Q: What does ωB97M-V//ωB97X-D3(BJ) give for gaseous WF5(NiPr2) (name: (diisopropylamido)pentafluorotungsten)?
A: The anion energy change on optimisation from the neutral molecule's geometry is -0.37 eV.